DFT results

crystal  system  theory  remark  result
bare Si(100), with buckled dimers (p(2×2))  Si atom (bonded to 2 C and 2 Cl) of intact adsorbed SiMe2Cl2, coverage 0.85 per nm²  PBEsol ΔSCF on r²SCAN+rVV10 geometries  its lab check passed, but had no case like this; at best metastable, as a reacted form is lower; less sure, as electrons probably drifted into a level that the hole pulls down  Si 2p3/2 binding energy (referenced to the vacuum level of the adsorbate-free surface, calibrated to one measured line) 107.52 eV; silicon 2p3/2 core-electron binding energy shift (ΔCEBE) from the same level in the substrate 3.18 eV
α-cristobalite SiO2(101) with 4.9 single silanols per nm²  Si atom (in C4H12NOSi; bonded to O, N and C, and to O of the surface) of the adsorbed product of the step O-SiMe2(NMe2)* + N2O → O-SiMe(NMe2)(OMe)* + N2 (earlier: SiMe2(NMe2)2 binds at O-H and loses NMe2 as HNMe2), coverage 0.61 per nm²  r²SCAN ΔSCF on r²SCAN+rVV10 geometries  its lab check passed, but had no case like this; the product may have lower forms  Si 2p3/2 binding energy (referenced to the vacuum level of the adsorbate-free surface, calibrated to one measured line) 107.71 eV; silicon 2p3/2 core-electron binding energy shift (ΔCEBE) from the same level in the substrate -0.94 eV; Si 2p3/2 CLS in the initial-state approximation, relative to the substrate peak -0.74 eV; screening component of the substrate-referenced silicon 2p3/2 binding-energy shift -0.20 eV